Task: estimate the HSE06 result for C_O with added H near the a-Al2O3/a-In3GaZn2O8 interface (depth in a-In3GaZn2O8 = 2.3 Å, relative to interface 1) (remark: one site in one model; its depth differs with its charge).
Answer: net spin moment (charge state +3) 0.00 μB

Task: estimate the PBEsol on HSE06 geometries result for the scandium-lithium pair (Sc_{Al}–Li_{Al}) in 2H-aluminum nitride (q = -1, S = 1/2, approximate Cs symmetry).
Answer: net spin on all the Al atoms 0.02 electrons, net spin on all the Li atoms 0.02 electrons, net spin on all the N atoms 0.95 electrons and net spin on all the Sc atoms 0.00 electrons